r2SCAN run on LaNiBN (space group P4/nmm), (100) surface, 7.5 Å film finished: vacuum work function = 2.94 eV
MACE-MPA-0 (machine-learned potential) run on PdNiSi2 (space group #4) finished: B_0 = 162 GPa
PBEsol run on MgHfRe2Fe2 (space group Pm) finished: total magnetic moment per atom = 0.29 μB/atom
PET-OMat-S+D3(BJ) (machine-learned potential) run on K4MgNi3F12 (space group #229) (remark: not the ground state) finished: B_0 = 78 GPa